hybrid DFT (HSE06) gives a Tc<sub>Si</sub> center in quartz (SiO<sub>2</sub>) [P3<sub>2</sub>21] (charge +1, spin 1, about C2 symmetry, nucleus: Tc with 4 O at 1.80 Å, part of the defect and with the most spin) (remark: transition-metal guests' couplings missed their lab check; the orbital term is left out, and may be large) a ⁹⁹Tc dipolar hyperfine constant b (A∥ = a + 2b) of -7.82 MHz.